Simulation summary

Task: estimate the result of a mean-field microkinetic model on rev-vdW-DF2 (worse than guessing on published processes) for thermal ALD of TiSi on Si-terminated TiSi(210) (axes b < c < a) from Ti(N(CH3)2)3Cp, then Si2Cl6, then H2 (doses: 10 Pa for 2 s then 100 Pa for 10 s then 100 Pa for 10 s, with 5 s purges) (remark: this model missed its lab check; the model has no sink for the precursor's carbon, so any that stays limits growth; some by-products' volatility is assumed; no growth of TiSi, with solid SiC favoured; that may be false, as this functional puts deposition too far uphill).
Answer: net Si atom uptake per ALD cycle at 200 °C 0.00 atoms/nm² and net Ti atom uptake per ALD cycle at 200 °C 0.00 atoms/nm²

Task: estimate the result of a mean-field microkinetic model on rev-vdW-DF2 (worse than guessing on published processes) for TiSi₂ thermal ALD using Ti(CH₃)Cl₃ as the first precursor and SiH₃Cl as the second, on the Si/Ti-terminated C54-TiSi₂(131) substrate (a < b < c) (doses: 10 Pa for 2 s then 100 Pa for 10 s, with 5 s purges) (remark: this model missed its lab check; growth from the precursor alone may be false; the model has no sink for the precursor's carbon, so any that stays limits growth; saturation is unsure, as dense layers rebuild the surface; no growth of TiSi2, with solid SiC favoured; that may be false, as this functional puts deposition too far uphill).
Answer: net Si atom uptake per ALD cycle at 100 °C 0.00 atoms/nm², net Ti atom uptake per ALD cycle at 100 °C 0.00 atoms/nm², net Si atom uptake per ALD cycle at 200 °C 0.00 atoms/nm², net Ti atom uptake per ALD cycle at 200 °C 0.00 atoms/nm², net Si atom uptake per ALD cycle at 300 °C 0.00 atoms/nm² and net Ti atom uptake per ALD cycle at 300 °C 0.00 atoms/nm²